Calculated properties

Crystal & Space group & System & Theory & Remark & Result \\
\hline
RbBa$_2$TaO$_5$ & Immm, no. 71 & (010) in-plane biaxial strain of +1.6%, no out-of-plane cell relaxation & DFT (PBEsol) & without LO-TO splitting & highest zone-center phonon frequency 654 cm-1 \\
CaMgLuWO$_6$ & Cm, no. 8 & - & SevenNet-0 (machine-learned potential) & - & shear modulus (Hill average) 58.72 GPa; Young's modulus (Hill average) 155.6 GPa; Poisson's ratio (Hill average) 0.325; longitudinal speed of sound in a polycrystal 5.745 km/s; transverse speed of sound in a polycrystal 2.927 km/s; elastic Debye temperature 419.9 K \\
TaRhPtPd & I$\bar{4}$m2, no. 119 & - & r2SCAN meta-GGA & - & formation energy -0.63 eV/atom \\
Hf$_2$S$_3$Te & P3m1, no. 156 & - & rVV10 & - & formation energy -1.44 eV/atom \\
PtSi$_2$ & Pnnm, no. 58 & - & vdW-DF3-opt2 & - & volume 16.1 Å³/atom \\
Rb$_2$NaNbO$_4$ & I$\bar{4}$2m, no. 121 & - & TM & - & calculated band gap 3.03 eV \\
Sc2ZnAl & P4/mmm & +2% biaxial strain in the (110) plane & r2SCAN meta-GGA & - & volume 19.5 Å³/atom \\
Cd2SiO4 & Fddd & - & DD-r2SCANH & - & calculated smallest direct gap 4.583 eV \\
chalcopyrite NaPN2 & I-42d & - & r2SCAN+rVV10 & - & formation energy -0.86 eV/atom \\
Cs2NaIrCl6 & Fm-3m & +0.8% uniaxial strain along [110] & rev-vdW-DF2 & - & volume 27.5 Å³/atom \\
Zn$_3$S$_2$Te & Imm2, no. 44 & - & r2SCAN meta-GGA & - & calculated band gap 1.68 eV \\
Mn$_3$ZnS$_2$Te$_2$ & R3m, no. 160 & - & r2SCAN meta-GGA & not the ground state & net magnetic moment 1.87 μB/atom \\